## Si(100)-(2×1) with two H per dimer, one on each dimer atom, reaction Ru(C6H6)(chd) → Ru(C6H6)* + chd (Ru(C6H6)(chd) = (benzene)(1,3-cyclohexadiene)ruthenium), in-plane cell area 1.18 nm²
rev-vdW-DF2//r2SCAN+rVV10 results
remark: r2SCAN+rVV10 missed its lab check on barriers; a lower path may exist; from a constrained structure, not a true saddle; the products lie above the transition state
surface reaction barrier starting from the adsorbed state: 1.55 eV
E_TS − E(separated reactants): 0.99 eV

## noncrystalline SiO2 surface with 4.1 OH per 100 Å², etch step (*O)3SiF + CHF3(g) → (*O)2SiF2 + *OCHF2 (CHF3 breaking the Si-O back bond), Si site, starting coordination 1 F (1.58 Å) + 3 O (1.60, 1.61, 1.63 Å), rupture of the 1.63 Å bond, lateral cell area 1.45 nm²
HSE06-D3(BJ)//r2SCAN+rVV10 results
remark: r2SCAN+rVV10 missed its lab check on barriers; one patch of a glass that a learned potential made; one site of one small amorphous model; the reference surface relaxed to a lower form; the saddle may be that of another motion; the surface is metastable, as it has a lower form
E_act (adsorbed reactants → TS): 2.52 eV
relative TS energy (separated reactants = 0): 2.25 eV
backward barrier: 3.58 eV
ΔE‡_overall (maximum of E_j − E_i with state j after state i): 2.52 eV